Computed values

Compound & System & Method & Remark & Quadrupole coupling C_Q of ⁷¹Ga [MHz] & Field-gradient asymmetry η \\
\hline
amorphous InGaZnO4 of low density (5.53 g/cm³) & Ga atom (bonded to 4 O; 3.17 Å from the defect) at interstitial H (charge -1; as H on metal; nearest metals In at 1.9 Å, In at 2.3 Å, Ga at 3.2 Å, In at 3.2 Å and In at 3.3 Å) & r²SCAN & such values missed their lab check; a learned potential made the glass; usually not the lowest form at this charge; the sign means little, as η is near 1 & -20.5 & 0.96 \\